According to detailed balance with unit sticking on optB88-vdW//rev-vdW-DF2, CO* on Al/Ru-terminated RuAl(110) (remark: the same calculation in rev-vdW-DF2 missed its lab check on binding energies) has a log10 of the desorption rate constant in s⁻¹ (200 °C) of -7.1, a log10 of the desorption rate constant in s⁻¹ (300 °C) of -3.2 and a log10 of the desorption rate constant in s⁻¹ (400 °C) of -0.5.